Simulation summary

Crystal; Space group; Method; Result
BaAl2Si2; No. 139; r²SCAN; "imaginary part of the interband dielectric function at 0.5 eV 13; imaginary part of the interband dielectric function at 0.75 eV 11; imaginary part of the interband dielectric function at 1 eV 9.1; imaginary part of the interband dielectric function at 1.25 eV 8.0; imaginary part of the interband dielectric function at 1.5 eV 7.4; imaginary part of the interband dielectric function at 2 eV 12"
PrPtAl; No. 62; r²SCAN; "imaginary part of the interband dielectric function at 0.5 eV 65; imaginary part of the interband dielectric function at 0.75 eV 61; imaginary part of the interband dielectric function at 1 eV 46; imaginary part of the interband dielectric function at 1.25 eV 37; imaginary part of the interband dielectric function at 1.5 eV 24; imaginary part of the interband dielectric function at 2 eV 16"
CrFe2Ni; No. 139; r²SCAN; "imaginary part of the interband dielectric function at 3 eV 25; imaginary part of the interband dielectric function at 5 eV 7.2"
Sc6C2NS3; No. 12; r²SCAN; "imaginary part of the interband dielectric function at 3 eV 6.8; imaginary part of the interband dielectric function at 5 eV 7.5"
Y6Ru2Ga; No. 71; r²SCAN; "imaginary part of the interband dielectric function at 0.5 eV 57; imaginary part of the interband dielectric function at 0.75 eV 36; imaginary part of the interband dielectric function at 1 eV 35; imaginary part of the interband dielectric function at 1.25 eV 32; imaginary part of the interband dielectric function at 1.5 eV 28; imaginary part of the interband dielectric function at 2 eV 21"
Y6PtSe5; C2/m; r²SCAN; "imaginary part of the interband dielectric function at 3 eV 3.3; imaginary part of the interband dielectric function at 5 eV 7.3"
Ti2RuRh; No. 225; r²SCAN; "imaginary part of the interband dielectric function at 3 eV 34; imaginary part of the interband dielectric function at 5 eV 15"
Sc2IrGa3; No. 69; r²SCAN; "imaginary part of the interband dielectric function at 3 eV 16; imaginary part of the interband dielectric function at 5 eV 11"
BaPdSi; No. 198; r²SCAN; "imaginary part of the interband dielectric function at 3 eV 12; imaginary part of the interband dielectric function at 5 eV 5.3"
germanium arsenide; No. 166; r2SCAN+rVV10; "imaginary part of the interband dielectric function at 3 eV 16; imaginary part of the interband dielectric function at 5 eV 12"
Ca3La2Ru2; No. 12; r²SCAN; "imaginary part of the interband dielectric function at 0.5 eV 42; imaginary part of the interband dielectric function at 0.75 eV 27; imaginary part of the interband dielectric function at 1 eV 27; imaginary part of the interband dielectric function at 1.25 eV 21; imaginary part of the interband dielectric function at 1.5 eV 26; imaginary part of the interband dielectric function at 2 eV 16"
AgIn7; No. 225; r²SCAN; "imaginary part of the interband dielectric function at 0.5 eV 152; imaginary part of the interband dielectric function at 0.75 eV 79; imaginary part of the interband dielectric function at 1 eV 57; imaginary part of the interband dielectric function at 1.25 eV 55; imaginary part of the interband dielectric function at 1.5 eV 34; imaginary part of the interband dielectric function at 2 eV 13"